Simulation summary

Compound; Space group; Case; Functional; Remark; Work function [eV]
Au2SbF8; C2/m; sheet, 1 layer; LDA; doubtful; 8.45
LaCoAl; Pbcm; (100) surface, 11.1 Å film; GGA-PBEsol; -; 2.37
Fe2La2O3S2; I4/mmm, No. 139; (100) face, 5.9 Å slab; r²SCAN; -; 3.18
Sn3InAg; C2/m, No. 12; (001) face, 11.6 Å slab; HSE06; -; 4.05
IrRhNi2Al4; -; (11-20) film, about 8 Å thick ({110} on the underlying cubic axes), with Ag for the outermost Al; GGA-PBEsol; -; 4.89
YBa2S3; -; slab model of the (10-10) surface, roughly 14 angstroms thick, using the ordered phase's crystallographic axes, outermost barium atoms replaced by strontium; HSE12s+SOC; -; 3.10
La5Ir2Zn5; -; (100) film, about 12 Å thick (on the ordered crystal's own axes); GGA-PBEsol; -; 2.71
ZnPd6La2; P-3m1, No. 164; (0001) face, 11.7 Å slab; r²SCAN; doubtful; 4.43
Sr2Sb; I4/mmm, No. 139; (100) face, 7.4 Å slab; r²SCAN; -; 2.63
SrHfP2; R3m; (11-20) surface, 9.6 Å film; GGA-PBEsol; -; 3.54
SrSc4Zn5; -; (110) film, about 7 Å thick (on the ordered crystal's own axes); GGA-PBEsol; -; 3.59
TiAlV2C4; C2/m; (010) surface, 7.4 Å film; GGA-PBEsol; -; 4.69
Ag5F6; C2/m, No. 12; (010) face, 4.9 Å slab; HISS; -; 6.11
SnAlS2; I4/mcm, No. 140; (100) face, 7.8 Å slab; HSE06; -; 3.61
Mn2VNb; P4/mmm, No. 123; (110) face, 8.3 Å slab; LDA; -; 4.43
CuIr2Nb; I4/mmm, No. 139; (100) face, 3.9 Å slab; r²SCAN; -; 4.99